DFT results

r2SCAN+rVV10 gives a surface Cu atom (bonded to 9 Cu, and to B of the adsorbate; level with the adsorbate-free surface's top heavy atom; one of 3 alike) beside reacted BI3 (split into BI (on Cu) and 2 × I (on Cu)) on bare Cu(111) (coverage 1.14 per nm²) (remark: other products may be lower) a shortest Cu–Cu bond length of 2.49 angstrom, a maximum Cu–Cu bond length of 2.55 angstrom and a bond length between surface Cu and adsorbate B of 2.00 angstrom.